When the 119Sn Mössbauer spectrum of La5RuSn2 in Pbam is calculated with r2SCAN, the Sn Mössbauer shift δ (w.r.t. CaSnO3 or SnO2) is 1.87 mm/s, the quadrupole splitting (QS) at the Sn site is -0.49 mm/s, the electric field gradient V_zz at Sn is 5.84 ×10²¹ V/m² and the (V_xx − V_yy)/V_zz at the Sn site is 0.11.

When Ag4BiPd3 in I4/mmm, no. 139 is calculated with r2SCAN, the mean atomic volume is 17.6 Å³ per atom.